Calculated properties

compound  symmetry  case  experiment  method  remark  result
La2Al2TeSe3  Pm  -  -  PET-OMAD-S (machine-learned potential)  without LO-TO splitting  maximum zone-center phonon frequency (no LO-TO splitting) 318 cm-1
LuAuO2  P63/mmc  -  -  DD-r2SCANH+SOC  -  theoretical smallest valence-to-conduction band gap at the same k-point 3.750 eV
Zn3NCl2I  Pm  -  -  r2SCAN meta-GGA  -  ΔEf -0.77 eV atom⁻¹
Zr2ZnN  R-3m  -  -  DFT-LDA  -  mean density of states in a window of roughly ±0.2 eV centred on EF 0.597 states/eV per atom; average electron speed at the Fermi level 3.296 10⁵ m/s
CuInSiTe3Se  P1  -  -  r2SCAN meta-GGA  -  ΔEf -0.30 eV atom⁻¹
Y2PdAg  Fm-3m  -  -  r2SCAN meta-GGA  -  second-order elastic constant C44 29.44 GPa; isotropic Poisson ratio (VRH) 0.344; aggregate compressional wave velocity VP 4.134 km s⁻¹; polycrystalline transverse sound velocity 2.016 km s⁻¹; elastic Debye temperature θD 238.6 K
ordered TaMo0.5W1.5  Cmmm  -  -  r2SCAN meta-GGA  -  theoretical bandgap 0.00 eV
RuCuZn2  Fm-3m  -  -  DFT (PBEsol)  -  V/N 12.7 A^3/atom
Al3BNP3  Cm  at 6 GPa  -  DFT (PBEsol)  without LO-TO splitting  maximum zone-center phonon frequency (no LO-TO splitting) 761 cm-1
MgZr2Cu  P4mm  -  -  HSE06 hybrid DFT  -  mean density of states in a window of roughly ±0.2 eV centred on EF 0.345 states/eV per atom; average electron speed at the Fermi level 5.248 10⁵ m/s
ZnZr3  Pmm2  -  -  rev-vdW-DF2  doubtful: the average over energy may be far from the value at the Fermi level itself, and can even change the other way  mean density of states in a window of roughly ±0.2 eV centred on EF 1.067 states/eV per atom
BSi2P  I-42d  at 6 GPa  -  HSE06 hybrid DFT  -  theoretical bandgap 0.85 eV
NiRh3Zr8  P422  -  -  DFT (PBEsol)  -  mean density of states in a window of roughly ±0.4 eV centred on EF 1.212 states/eV per atom; Hill-averaged shear modulus GH 19.69 GPa; VRH Young's modulus 56.39 GPa; maximum zone-centre vibrational frequency of the computational cell 225.5 cm-1; ΔH_mix relative to RhZr2 (I4/mcm) and NiZr2 (I4/mcm) -3.183 meV/atom; isotropic Poisson ratio (VRH) 0.432
CaLa2ZrO6  R-3  -  -  HISS  -  V/N 14.8 A^3/atom
Rb2NaRhI4Br2  C2/m  -  -  MACE-MPA-0+D3(BJ) (machine-learned potential)  -  ΔEf -1.31 eV atom⁻¹
Mo2Cr3Fe  R-3m  at 12 GPa  -  SCAN  -  mean density of states in a window of roughly ±0.2 eV centred on EF 1.241 states/eV per atom
RbNaO  R-3m  -  -  DFT (PBEsol)  doubtful: two programs disagree under PBEsol  c-axis lattice thermal conductivity at 300 K 0.165 W/m-K
La4Pt4SbAs3  Imm2  -  -  DFT (PBEsol)  -  mean density of states in a window of roughly ±0.4 eV centred on EF 0.408 states/eV per atom
MgC2  P42/mnm  -  formation enthalpy 21 kcal/mol (298 K)  PET-OMAD-S (machine-learned potential)  doubtful: it includes the strain energy of another functional's geometry  ΔEf 0.48 eV atom⁻¹
MgCd2HgSe4  I-42m  -  -  DFT-LDA  -  theoretical bandgap 0.53 eV
TiNbGaAl  Pmmm  -  -  HSE06 hybrid DFT  without LO-TO splitting  maximum zone-center phonon frequency (no LO-TO splitting) 329 cm-1
PtCd5  P-6m2  -  -  DFT (PBEsol)  -  theoretical bandgap 0.00 eV
NiPd5GeSi2  Amm2  -  -  AM05  doubtful: it includes the strain energy of another functional's geometry  ΔEf -0.67 eV atom⁻¹
ordered InAs0.75Sb0.25  R3m  -  -  N12  -  lowest zone-center optical phonon frequency (negative if imaginary) 32.01 cm-1
CuInTe2  I-42d  -  -  DFT-LDA  -  lowest zone-center optical phonon frequency (negative if imaginary) 46.56 cm-1
Li9BiSb2  Immm  -  -  DFT (PBEsol)  doubtful  static εr 22.1
MgCdTe2  P-4m2  +1.2% biaxial strain in the (001) plane  -  PET-OMAD-S+D3(BJ) (machine-learned potential)  -  V/N 32.7 A^3/atom
H4CuO2Br2  C2/m  -  -  DFT (PBEsol)  not the ground state  lowest zone-center optical phonon frequency (negative if imaginary) -181.7 cm-1
AgAlO2  Pna21  -  -  SevenNet-0 (machine-learned potential)  -  ΔEf -1.92 eV atom⁻¹
Ba3Lu2O6  I4/mmm  -  -  DFT (PBEsol)  without LO-TO splitting  maximum zone-center phonon frequency (no LO-TO splitting) 578 cm-1
RuO4  C2/c  -  -  r2SCAN+D3(BJ)  -  V/N 14.8 A^3/atom
Cs4AuCuAs2  C2/m  at 2 GPa  -  DFT (PBEsol)  without LO-TO splitting  maximum zone-center phonon frequency (no LO-TO splitting) 279 cm-1